First-principles data

formula  symmetry  case  theory  remark  result
reaction Rh(EtCp)(chd)* → Rh(cyclo[C(CHCH3)CHCHCHCH])(chd)* + H* on Rh(211) precovered with 7.9 O per nm²  -  1.78 nm² cell, chd: 1,3-cyclohexadiene  harmonic transition-state theory on rev-vdW-DF2  this method missed its lab check on clean surfaces' barriers; the layer rearranges into a higher form than its reference, and a lower one may exist; may be too fast, as any rise to the separated fragments isn't counted  log10 of the reactive uptake coefficient at 300 °C, excluding site blocking by the layer -0.7
amorphous phase of MgAl2O4  -  one Kr atom, min.-energy site, 1 cell, d(center–nearest atom) = 1.63 Å in pristine glass, min. contact d(Kr···O) = 2.63 Å  r2SCAN+rVV10  not checked against measurements; a learned potential made the glass; bonds of the glass change  solution energy E_sol (gas-phase reference, negative = bound) 2.74 eV; E_sol(with ZPE) − E_sol(without ZPE) 0.03 eV
LaF3 bulk phase  P-3c1  etch reaction LaF3(s) + 2 Hdmae(g) → LaF(dmae)2(g) + 2 HF(g) (dmae = 2-dimethylaminoethoxide)  r2SCAN+rVV10  -  energy of the overall reaction per atom removed 4.84 eV
reaction Ti(C6H6)2(g) + 3/2 SiH3Cl(g) → TiSi(s) + 2 C6H6(g) + 1/2 SiHCl3(g) + 2 H2(g)  -  -  r2SCAN+rVV10//rev-vdW-DF2  this method missed its lab check, putting depositions too far uphill  reaction energy (electronic) -1.69 eV; reaction Gibbs energy at 200 °C with all gaseous species at partial pressures of 1 bar -2.77 eV; reaction Gibbs energy at 300 °C with all gaseous species at partial pressures of 1 bar -2.99 eV; reaction Gibbs energy at 400 °C with all gaseous species at partial pressures of 1 bar -3.20 eV
InP  #216  vacancy on the P sublattice at the In core of the Lomer edge dislocation, Burgers vector 1/2⟨110⟩, line along ⟨110⟩, glide plane (001), core structure: 5/7 ring, one defect per 16.7 Å of line  HSE06 on r2SCAN geometries  not checked against measurements; the crystal between the cell's cores is strongly sheared  equilibrium charge state q at the dislocation core for E_F = E_VBM + E_g/2 1 e; lowest-formation-energy charge state in the bulk crystal, E_F at midgap 1 e; bulk defect level (+3/+1) above E_v 0.28 eV; bulk defect level (+1/-1) above E_v 1.07 eV
cadmium-doped GaP (F-43m) with a dopant concentration of 3.9×10²⁰ atoms/cm³ (1.56% of the gallium replaced)  -  periodic dopants in charge state q = 0, undoped lattice parameters from r2SCAN  r2SCAN  not checked against measurements  change in the hole Fermi energy due to spin-orbit coupling (measured down from the valence band edge, rigid-band undoped host, same hole count) 0.026 eV
atomic Ni on NiSi2(111), Si termination, precovered by 15.6 Si per nm²  -  surface cell area 1.15 nm²  rev-vdW-DF2  -  adsorbate net charge from Bader charge analysis -0.34 e; adsorption-induced work function change 0.01 eV; highest harmonic vibrational frequency of the adsorbate 199 cm^-1
amorphous gallium-zinc oxide (2:1 Ga:Zn)  -  O atom (bonded to 2 Ga and 1 Zn at 1.85 to 1.98 Å) (the lower in coupling of 2 such), quenched structure 3, no defects  HSE06 on r2SCAN geometries  such values missed their lab check; a learned potential made the glass  electric quadrupole coupling constant C_Q of the O-17 nucleus 3.81 MHz
electrode reaction [WOF(OH)3]⁻ + H2O + H⁺ + e⁻ ⇄ [WF(OH)4(H2O)]⁻ (aqueous)  -  -  PBE0-D3(BJ)/SMD//B3LYP-D4 with no outer waters  the same calculation in ωB97M-V/SMD missed its lab check; the method's mean absolute error on like measurements is 0.38 V  standard redox potential (vs. SHE) -1.32 V
GaAlAs2 (P-4m2) with Cd on 6.25% of the Ga sites (6.8×10²⁰ cm⁻³)  -  ordered alloy, periodic array of neutral dopants, at the undoped r2SCAN lattice, no spin-orbit coupling  HSE06 on r2SCAN geometries  this method missed its lab check  optical (conductivity) effective mass of holes in the c direction (undoped host, RBA, same carrier density) 0.467 m₀; optical effective mass perpendicular to the c axis of the undoped host in the rigid-band approximation at the same hole concentration 0.471 m₀
gas-phase reaction SiCl(CH3)3 + Si(NH2)(OSiH3)3 → Si(CH3)3(NH2) + SiCl(OSiH3)3  -  second reactant: a molecular model of an amino group on oxide; surface modeled: silicon oxynitride  ωB97X-D3(BJ)  -  entropy of reaction at 298 K and 1 bar 9.6 J/(mol K)
tetragonal rutile SnO2  -  N_O-N_O associate, charge +1, spin 1/2, about C1 symmetry, nucleus: Sn with 4 O at 1.96 to 2.08 Å and 2 N at 2.09 to 2.14 Å, 2.09 Å from the atom with the most spin  HSE06  this charge is never the stable one  atomic spin population (Voronoi partitioning) 0.003 electrons; spin-up minus spin-down s occupation in the atom's PAW sphere -0.007 electrons; l = 1 component of the spin population in the atom's PAW sphere -0.002 electrons; N_d↑ − N_d↓ in the atom's PAW sphere 0.013 electrons; f-orbital spin population in the atom's PAW sphere 0.004 electrons